Calculated properties

Compound, Space group, Case, Method, Electron work function [eV]
Mo3S4, R-3, (21-31) facet, r²SCAN, 5.28
La4Co, I41/amd, "(213) surface, no spin", r2SCAN+rVV10, 2.73
Sc4BS3, R-3m, (01-15) surface, DFT-LDA, 3.01
Fe8Co, I4/mmm, (110) facet, r²SCAN, 4.87
Hf2TaB6, P6/mmm, (11-21) facet, r²SCAN, 4.36
ZnSiBi2, I-42d, (100) facet, r2SCAN+rVV10, 4.36
ScTe, P63/mmc, (10-10) surface, r²SCAN, 3.48
Mn13Fe2, P-1, (001) facet, r²SCAN, 4.31
Pd5ZnP, P4/mmm, (101) facet, r²SCAN, 4.53
Sr2InGe, P21/m, (20-1) facet, r2SCAN+rVV10, 2.75
Pt5ZnAl2, Cmmm, (110) facet, r²SCAN, 4.54
Sc5CCl8, C2/m, (100) surface, r²SCAN, 3.43
KNi2Ga9, P-62m, "(10-10) facet, spin polarization neglected", r²SCAN, 3.50
rock-salt YC, -, (211) facet, r²SCAN, 3.14
TlSb, C2/m, (201) facet, r²SCAN, 3.86
Ni2B, Pnma, "(001) facet, spin polarization neglected", r²SCAN, 4.88